TlCdCl3 in Imma, mercury incorporated on the thallium sublattice, on 1 of 6 sublattice sites / GGA-PBEsol / net μ_spin per cell: 1 μB / largest atomic spin magnetic moment: 0.416 μB
NaSrCuF6 in P312, neutral sodium self-interstitial, 27 atoms per supercell / r²SCAN / net μ_spin per cell: 5 μB / largest atomic spin magnetic moment: 1.215 μB